Compound & Symmetry & Case & lab value & Functional & Remark & Result \\
\hline
fcc elemental tin & - & - & - & PBEsol & - & density of states within about 0.2 eV of the Fermi level 0.530 states/eV per atom; mean Fermi velocity 15.04 10⁵ m/s \\
ordered Sn0.3Ge0.3Si0.4 & Cm & - & - & PBE & - & calculated band gap 0.00 eV \\
lead monoselenide & Cmcm & nanosheet, 1L & bulk PbSe (Fm-3m): band gap = 0.28 eV (300 K) & HSE06@PBE & - & calculated band gap 1.70 eV \\
Cr23C6-type Co23B6 & - & - & - & PBEsol & - & formation energy -0.18 eV per atom \\
beta-Ge3N4 & P63/m & (0001) surface, 7.7 Å film & - & PBE & - & ionization potential 5.73 eV \\
PtSnS4 & C2/m & nanosheet, 4 monolayers & - & LDA & doubtful & hole mass (harmonic mean over directions) 1.305 m_e \\
C54 titanium digermanide & - & - & - & revPBE & - & density of states within about 0.2 eV of the Fermi level 0.344 states/eV per atom \\
BiSnSbTe4 & - & neutral vacancy on the Te sublattice (V_Te) (next to 3 Bi and 3 Sn) in a sheet, 28-atom cell, chemical potentials of the pure elements & - & PBEsol & doubtful: it includes the strain energy of another functional's geometry & formation energy 2.11 eV \\
Sc4YN5 (110) surface & I4/m & 10.2 Å thick & - & PBE & - & ionization potential 3.86 eV \\
Al3Cu & C2/m & - & - & r2SCAN & - & volume 14.7 Å³ per atom \\
stishovite (silicon(IV) oxide) & - & neutral C interstitial defect (C_i), 24-atom simulation cell, O-rich chemical potentials & - & LDA & doubtful: it includes the strain energy of another functional's geometry & formation energy 9.07 eV \\
Al5GaAs3P3 & Pmm2 & - & - & RPBE & - & mean electron effective mass 0.31 electron masses \\
rutile SnO2 & P42/mnm & (100) surface, 11.9 Å film & - & rSCAN & doubtful: it includes the strain energy of another functional's geometry & surface energy 1.53 J/m² \\
ordered Mg0.5Zn0.5O & Cmmm & - & - & revTPSS & - & volume 12.5 Å³ per atom \\
Hf3S5Se & - & sheet & - & r2SCAN & - & ionization potential 6.47 eV \\
MoHfCN & P3m1 & - & - & PBE & - & lattice constant a 3.000 Å; lattice constant c 5.775 Å; density 11.09 g/cm³; mean distance to the nearest neighbour 2.218 Å; shortest distance between two atoms 2.177 Å \\